Si(110)–Ru interface
functional: r²SCAN with HSE06 band edges
remark: this method failed a lab check: a barrier's change between two nitrides or other such compounds on Si or Ge
electron barrier height: 0.523 eV
hole barrier height: 0.596 eV
measured: Ru on Si: Schottky barrier for electrons = 0.76 eV (300 K, n-type, highest reported value)